Simulation summary

compound & symmetry & theory & result \\
\hline
LiCs2PO4 & Cmc2_1, orthorhombic & r2SCAN meta-GGA & mean Bader basin volume (Cs) 33.5 Å³; mean Bader basin volume (Li) 3.1 Å³; mean Bader basin volume (P) 2.9 Å³; mean Bader basin volume (O) 17.2 Å³ \\
CsLu2CuS4 & Cmcm & r2SCAN meta-GGA & electron density of states mass 0.82 m_e; effective density of conduction states at 300 K 1.9e+19 per cm³; distance to the next conduction band 0.03 eV; hole mass 1.6 m_e; hole density of states mass 2.8 m_e; effective density of valence states at 300 K 1.2e+20 per cm³ \\
Zn3RuMg2 & R-3m, rhombohedral & r2SCAN meta-GGA & resistivity times mean free path along worst axis 20.7 ×10⁻¹⁶ Ω m² \\
SrPtSb & P-6m2 & r²SCAN+rVV10 & interband ε2 (3 eV) 5.3; interband ε2 (5 eV) 5.9 \\